First-principles data

Compound	Symmetry	System	Theory	Remark	Result
AlH(CH3)2 adsorbed on Al-terminated RuAl(100) precovered with 16.7 O per nm²	-	1.07 nm² cell	RPBE//rev-vdW-DF2	the same calculation in rev-vdW-DF2 missed its lab check on clean surfaces; the surface itself rearranges; an adsorbed state may be short-lived; it may split as it lands; the layer has a lower arrangement that the search missed	surface binding energy of the adsorbate, Eb (negative if bound) -1.19 eV; change in adsorption energy relative to the clean surface (positive = weaker binding) 0.09 eV
single Pd atom on free-standing monolayer 1H-WSe2 with a single W vacancy	-	binding site reached from above the sheet	r²SCAN+rVV10	-	QB(Pd) 0.14 e; Pd magnetic moment (Hirshfeld) 0.00 μB; spin moment of the whole cell (N↑ − N↓) 0 μB; closest Pd–Se distance 2.43 Å; closest Pd–W distance 2.88 Å
amorphous indium gallium zinc oxide with an atomic ratio of In:Ga:Zn = 10:1:1	-	O atom (bonded to 3 In and 1 Zn; 3.04 Å from the defect) at interstitial H (charge -1; as H on metal; nearest metals In at 1.7 Å, In at 2.2 Å, Zn at 2.3 Å, Zn at 3.4 Å and In at 3.5 Å)	HSE06 on r²SCAN geometries	such values missed their lab check; a learned potential made the glass; usually not the lowest form at this charge; includes a lasting rearrangement of the glass	oxygen-17 quadrupolar coupling C_Q 2.16 MHz
TaCl5/α-cristobalite SiO2(101), single-silanol density 4.9 nm⁻²	-	molecularly adsorbed at 0.61 per nm²	r²SCAN+rVV10	-	adsorbate charge state from Bader charge analysis (net charge, electron gain negative) -0.04 e; E_vac(after adsorption) − E_vac(before adsorption) 0.24 eV
InGaZnO4 (amorphous, low density, 4.75 g/cm³)	-	Zn atom (bonded to 3 O; to 4 O without the defect; 2.64 Å from the defect) at interstitial H (charge -1; as a hydroxyl; nearest metals Zn at 2.6 Å, In at 2.7 Å, Ga at 2.7 Å, Zn at 2.8 Å and Ga at 2.9 Å)	LAK on r²SCAN geometries	such values missed their lab check; a learned potential made the glass; metals trap two of the electrons, and in HSE06 such forms are almost never as stable as charge +1; includes a lasting rearrangement of the glass; the sign means little, as η is near 1	C_Q(⁶⁷Zn) 22.2 MHz
the reaction CH2CH2CHC* → CHCH2CHC* + H* on Rh(211)	-	-	rev-vdW-DF2	this method missed its lab check	transition-state energy relative to the adsorbed reactant 0.45 eV
reaction Al(CH3)2ClF(a) → Al(CH3)2Cl(a) + F(a) on Al-terminated γ-TiAl(110)	-	-	optB88-vdW//rev-vdW-DF2	the same calculation in rev-vdW-DF2 missed its lab check	transition-state energy relative to the adsorbed reactant 1.19 eV
gas-phase reaction As(tBu)Cl2 → AsCl2 + tBu	-	-	PBE0-D3(BJ)	-	enthalpy of bond dissociation at 298 K 228.4 kJ mol⁻¹; molar reaction entropy Δ_rS_m at 298 K and 1 bar 201 J/(mol K)
B3 aluminum monophosphide	-	substitutional tantalum on the aluminum site, neutral charge state, spin moment 2 μB, defect density 1×10²⁰ cm⁻³	PBEsol (partly with r²SCAN force constants) + T-matrix and Boltzmann transport	the same calculation in r2SCAN missed its lab check; leaves out scattering by the defect's spin or reorientation	κ_lat at 300 K with the defects modeled as pure mass disorder 34.0 W m⁻¹ K⁻¹; κL (300 K, defect IFC perturbation only) 61.5 W m⁻¹ K⁻¹
wurtzite ZnO with 8.33% Li and 8.33% Al on the cation sublattice	-	fully relaxed, single Zn40Li4Al4O48 SQS	DFT (LDA)	not checked against measurements	c-axis longitudinal speed of sound under open-circuit conditions 6.40 km s⁻¹
A-type lanthanum sesquioxide	-	substitutional manganese on the lanthanum site, net spin moment: 2 μB for charge +2, 3 μB for charge +1	DD-r²SCAN	one charge is never the lowest (negative U)	trap level Et − Ev (2+/+) 1.73 eV; trap depth Ec − Et (2+/+) 4.31 eV
lone sodium atom on a free-standing one-layer 1H-MoS2 membrane with a top-side S vacancy dimer	-	-	r²SCAN+rVV10	this method missed its lab check	maximum binding energy over all sites, relative to the free atom (positive = bound) 2.57 eV; saddle-point energy for permeation relative to the free atom 4.06 eV; adsorption energy at the most stable site relative to bulk Na, negative if more stable than the bulk -1.44 eV; energy of the penetration transition state referenced to bulk Na 5.19 eV; energy change from an adatom on the pristine sheet to the most stable site -1.08 eV; energy at the top of the pass-through path measured from the adatom state on the pristine monolayer 5.55 eV
lutetium monosilicide	Cmcm, orthorhombic	silicon vacancy	DFT-r2SCAN	-	ΔV_rel, 192-site supercell -0.2 Å³; distance from the vacancy to the nearest Si atom 2.45 Å
amorphous indium gallium zinc oxide with an atomic ratio of In:Ga:Zn = 3:1:2	-	O atom (neighbours Ga at 1.87 Å (which has 4 O), Zn at 1.98 Å (4 O), Zn at 1.99 Å (4 O), In at 2.54 Å (4 O); 3.35 Å from the defect) at an O vacancy (charge 0; the missing O was bonded to 2 In and 1 Ga; nearest metals Ga at 1.5 Å, In at 1.8 Å, In at 2.5 Å, Ga at 3.4 Å and Zn at 3.5 Å)	DFT-r2SCAN	not checked against measurements; a learned potential made the glass; with the core hole its sign may differ	initial-state O 1s core-level binding energy shift relative to the O average in the defect-free film 0.53 eV; change in the atom's initial-state O 1s binding energy on introducing the defect -0.43 eV
the gas-phase dissociative ionization e⁻ + Ru(CO)2(PMe3) → Ru(CO)(PMe3)⁺ + CO + 2 e⁻	-	-	ωB97M-V//ωB97X-D3(BJ)	not checked against measurements; far from the other functionals	thermodynamic threshold (T = 0 K) 7.48 eV
vacant Si site near the boundary between HfO2 and a Si(001) substrate	-	Si side of interface 1 (upper Si(001) face adjoining HfO2), depth 8.5 Å, site with 4 Si neighbors	DFT-HSE06	one site in one model; the defect moves or rebonds away from this site; not converged with the cell's size; this method missed its lab check	trap energy ET − EV for the 0/-1 transition, referenced to the Si valence band 0.63 eV; energy from the 0/-1 defect level up to the conduction band minimum of silicon 0.50 eV; Et − Ev (0/-1), a-HfO2 2.90 eV; trap level (0/-1) below EC of a-HfO2 2.66 eV; trap energy ET − EV for the -1/-2 transition, referenced to the Si valence band 1.03 eV; energy from the -1/-2 defect level up to the conduction band minimum of silicon 0.10 eV
unsupported (001) nanosheet comprising 6 cationic layers of orthorhombic Pca21-HfO2	-	polar axis along c, uptake of 1 H2O per face per 26 Å² cell, face polarity as cut	HSE06 on r²SCAN+rVV10 geometries	not checked against measurements; the film left that phase as it relaxed, and what it became depends on the search	slab energy in excess of the bulk crystal and free H2O at 0 K, divided by the total area of both surfaces 0.675 J/m²; energy with respect to the bulk monoclinic (P21/c) phase and isolated H2O at 0 K 256.5 meV per cation
H-transfer step from adsorbed N2H4 to the Mo(110) surface, N2H4* → NH2NH* + H*	-	-	harmonic transition-state theory on RPBE//rev-vdW-DF2	-	log10 of the forward rate constant in s⁻¹ at 200 °C 7.0; log10 of the forward rate constant in s⁻¹ at 300 °C 8.0; log10 of the forward rate constant in s⁻¹ at 400 °C 8.7; log10 of the reverse rate constant in s⁻¹ at 300 °C, per site at unit coverages -2.5; log10 of the reaction probability per gas-surface collision at 300 °C -1.7
bare (100)-oriented MgO substrate	-	etch step *OH + *OH → *O + H2O(g) (H2O forming from OH and a neighbouring OH; once the site has reacted with 2 HF), computational cell spanning 1.41 nm² in the surface plane	rev-vdW-DF2//r²SCAN+rVV10	not checked against measurements; a higher saddle may lie on the way; the initial surface may have a lower form; the saddle covers only a later part of the step	energy barrier 0.42 eV
methyl-terminated OSG (SiCOH) with Me/Si ≈ 0.67 (Si27C18O45H54 cell)	-	reaction Si-O + NH3 → Si-NH2 + H-O of one molecule with one Si-O bond, one 1.61 Å bond taken as typical, in a 139° Si–O–Si linkage with 4 O on the attacked Si and 2 Si on the leaving-group O, on reaching the transition state	r²SCAN+rVV10	the glass is a bond-switching model	imaginary frequency (rest of the glass fixed) 616 1/cm; Si···O separation of the attacked centre and the leaving atom 2.37 Å; internuclear distance r between the attacked silicon and the nitrogen of the attacking molecule 1.81 Å; d(N_molecule–H_transferred) 1.16 Å; distance between the leaving O and the transferred H 1.35 Å
monoclinic zirconium(IV) oxide	P21/c, monoclinic	substitutional gallium on the zirconium site, N_defect = 1e20 cm^-3, charge state -1, free-carrier scattering omitted	r²SCAN + T-matrix and Boltzmann transport	this method missed its lab check on dopants that give free carriers; the defect's scattering is probably a little low; the host's anharmonic force constants fit less well than usual	defect contribution to the mean phonon scattering rate at 1.5 THz 1.9 ns⁻¹; defect contribution to the mean phonon scattering rate at 2 THz 6.9 ns⁻¹; defect contribution to the mean phonon scattering rate at 3 THz 74 ns⁻¹; defect contribution to the mean phonon scattering rate at 4 THz 84 ns⁻¹; defect contribution to the mean phonon scattering rate at 6 THz 74 ns⁻¹; defect contribution to the mean phonon scattering rate at 8 THz 110 ns⁻¹
polar Pca2₁ Hf0.5Zr0.5O2 with cation-site fractions of 6.25% La and 6.25% P	-	stress-free, one Hf14Zr14La2P2O64 SQS, monodomain, 1 = long axis, 3 = polarization direction with fluorite as the nonpolar reference	DFT-PBEsol	not checked against measurements; the polar phase is strongly distorted; a more distorted form of the stress-free polar phase is lower; uncertain, as one strain is very soft	piezoelectric coefficient d31 7.3 pm/V; piezoelectric coefficient d32 -18.2 pm/V; piezoelectric coefficient d15 34.9 pm/V; piezoelectric coefficient d24 2.8 pm/V
diamond (carbon)	-	titanium interstitial defect, charge state q = 0	DFT-HSE06	from a small supercell, whose images affect the defect strongly	d_Ti–C (3 nearest C) 1.79 Å; stretching force constant between titanium and each of its 3 nearest carbon atoms 28.6 eV/Å²; d(Ti–C) for the 4th nearest C atom 1.82 Å; Ti–C stretching force constant for the 4th nearest C atom 42.9 eV/Å²; 5th to 7th shortest Ti–C interatomic distance 1.89 Å; Ti–C stretching force constant for the 5th to 7th nearest C atoms 19.5 eV/Å²
substitutional F at the O site in amorphous Ga2O3	-	in place of an O atom that had three Ga neighbors at 1.86, 1.86 and 1.91 Å, Fermi level at the bottom of the conduction band, with 1/2 F2 and 1/2 O2 as references	DD-PBE0	a learned potential made the glass; not checked against measurements; one site in one model; includes a lasting rearrangement of the glass	E_form, charge state -1 -0.40 eV
near-interface oxygen vacancy in a-Al2O3/a-InGaZnO4	-	3.9 Å from interface 2 in a-InGaZnO4, coordinated by 3 Ga and 1 Zn	DFT-HSE06	one site in one model; one charge is only metastable; not converged with the cell's size; an unsure charge correction; a lower structure may be missing; this method missed its lab check	Et − Ev (+2/+1), a-InGaZnO4 3.83 eV; trap level (+2/+1) below EC of a-InGaZnO4 -1.20 eV; Et − Ev (+2/+1), a-Al2O3 3.74 eV; trap level (+2/+1) below EC of a-Al2O3 1.70 eV
gas-phase reaction MnCp(CO)2(OH2) → MnCp(CO)2 + H2O	-	-	CCSD(T)//PBE0-D3(BJ)	a ground state's spin is unsure; a large T1 diagnostic	enthalpy of bond dissociation at 298 K 81.3 kJ mol⁻¹
alpha-Al2O3	R-3c	N on O's site, charge +2, spin 1/2, about C1 symmetry, nucleus: Al with 5 O at 1.75 to 2.08 Å and 1 N at 2.06 Å, 2.06 Å from the atom with the most spin	r²SCAN on HSE06 geometries	the isotropic part lacks core polarization	isotropic ²⁷Al HFCC -10.7 MHz; ²⁷Al anisotropic hyperfine constant b (A∥ = a + 2b) 1.59 MHz
gas-phase ligand exchange Ir(acac)(CO)2 + Al(C2H5)3 → Ir(C2H5)(CO)2 + Al(C2H5)2(acac)	-	acac: acetylacetonate	transition-state theory with Eckart tunneling on PBE0-D3(BJ)//ωB97X-D3(BJ)	not checked against measurements; overstated, as the saddle lies below the reactants	base-10 logarithm of the limiting high-pressure rate constant k∞ in cm³ molecule⁻¹ s⁻¹ at 100 °C -15.9; base-10 logarithm of the limiting high-pressure rate constant k∞ in cm³ molecule⁻¹ s⁻¹ at 200 °C -16.0; base-10 logarithm of the limiting high-pressure rate constant k∞ in cm³ molecule⁻¹ s⁻¹ at 300 °C -16.1; base-10 logarithm of the limiting high-pressure rate constant k∞ in cm³ molecule⁻¹ s⁻¹ at 400 °C -16.1
the reaction CoCp(CO)* → Co(CO)* + (Cp)* on Al/Co-terminated CoAl(110)	-	-	rev-vdW-DF2	this method puts whole depositions too far uphill	ΔE_rxn (species adsorbed separately) 0.93 eV
Ru(acac)2(CO)2 adsorbed on Ru(0001)	-	acac: acetylacetonate	RPBE//rev-vdW-DF2	the same calculation in rev-vdW-DF2 missed its lab check	surface binding energy of the adsorbate, Eb (negative if bound) 0.52 eV; formation energy relative to Ru(s), CH4(g), H2O(g) and H2(g) 16.98 eV
Mo(NH)Br* → MoBr* + NH* on the Mo/N-terminated β-Mo2N(001) surface	-	-	rev-vdW-DF2	the surface itself rearranges; a much lower path may exist	transition-state Mo–N bond length for the bond being broken 2.52 Å; absolute value of the transition-state imaginary frequency, frozen slab 121 1/cm; total net Bader charge of the adsorbed species in the TS geometry -0.78 e; ΔZPE‡ (forward) -0.02 eV
wurtzite GaN	P63mc	Re on Ga's site, net spin 0 μB at charge +4 and 1 μB at charge +3	DFT-r2SCAN	an unsure charge correction; one charge would lose its carrier to a band; such barriers missed their lab check, and real ones can be far lower	Marcus barrier height for electron trapping at the defect with charge +4 1.96 eV; Eb,p (classical, CC diagram, q = +3 before capture) 0.25 eV; Marcus-theory energy barrier to hole capture, initial charge +3 0.25 eV